DFT results

Compound  Space group  Method  Result
hexagonal YbNaSe2  P6_3/mmc, No. 194  r²SCAN+rVV10  electric field gradient V_zz at Na -0.29 ×10²¹ V/m²; Na quadrupolar asymmetry parameter η_Q 0.01; magnitude of e²qQ/h at the Na site 0.737 MHz; frequency of the uppermost Na NQR line 0.368 MHz; electric field gradient V_zz at Se 4.00 ×10²¹ V/m²; Se quadrupolar asymmetry parameter η_Q 0.05
hexagonal Sc3ZnN2  P6_3/mmc, No. 194  r²SCAN  electric field gradient V_zz at Zn -11.3 ×10²¹ V/m²; Zn quadrupolar asymmetry parameter η_Q 0.00; magnitude of e²qQ/h at the Zn site 33.3 MHz; frequency of the uppermost Zn NQR line 9.98 MHz; electric field gradient V_zz at N 0.27 ×10²¹ V/m²; N quadrupolar asymmetry parameter η_Q 0.00